Simulation summary

ZrPtS4 (P3m1) | DFT-LDA | theoretical max. energy gap near E_F: 0.217 eV | theoretical highest occupied to lowest unoccupied eigenvalue gap: 0.217 eV
WMoN2 (P3m1), Hf_W center (site 2 of 2), 1 in 8 | DFT (PBE) | unit cell dimension a: 5.761 angstrom | length of lattice vector c: 5.733 angstrom | avg. dopant–NN distance (6 neighbors): 2.238 angstrom | ΔV/V (per-atom volumes): 0.890 %
CdZn3O4 (Pm), Cu_Zn center (site 1 of 3), 1 in 12 | r2SCAN meta-GGA | unit cell dimension a: 5.333 angstrom | cell parameter along the b axis: 3.308 angstrom | length of lattice vector c: 5.848 angstrom | avg. dopant–NN distance (4 neighbors): 1.999 angstrom | ΔV/V (per-atom volumes): -0.166 %
InGaAsSb (R3m), (11-20) face, 8.6 Å film | DFT (PBEsol) | CBM depth below vacuum: 4.0 eV
NiPdGe2 (Pmn2_1) | r2SCAN meta-GGA | unit cell dimension a: 3.520 angstrom | cell parameter along the b axis: 5.557 angstrom | length of lattice vector c: 6.054 angstrom | calculated density: 8.705 g/cm^3 | mean distance to the closest neighbouring atom: 2.413 angstrom | closest atom–atom distance: 2.402 angstrom
CuGaSSe (Cc), (010) surface, 3.9 Å film | DFT (PBE) | γ_surf: 0.3 J/m2
In2AlAsSb2 (Cm), Ge_Al center, 1 in 5 | DFT-LDA | unit cell dimension a: 7.569 angstrom | cell parameter along the b axis: 13.14 angstrom | length of lattice vector c: 4.429 angstrom | avg. dopant–NN distance (4 neighbors): 2.639 angstrom | ΔV/V (per-atom volumes): 0.618 %
MnVO4 (P2_1/c), (001) face, 9.8 Å film | DFT (PBE) | net spin moment: 0.7 Bohr magnetons per atom